Simulation summary

1. Sr2ZnAsP (space group Cmc21), (130) surface, ending in Sr over Zn: r2SCAN+rVV10 surface energy per unit area 0.8 J m⁻²
2. beta-MgPd3 (space group Pm-3m), (111) surface, ending in MgPd3 over MgPd3: DFT-r2SCAN surface energy per unit area 1.4 J m⁻²
3. AuLaZn3 (space group Cmcm), (1 0 1) face, top layer Zn, then LaAuZn: DFT-r2SCAN surface energy per unit area 1.1 J m⁻²
4. Ba4MnO8Ta (space group Cmmm), (1 1 1) face, top layer O, then 2 Ba: r2SCAN+U surface energy per unit area 0.9 J m⁻²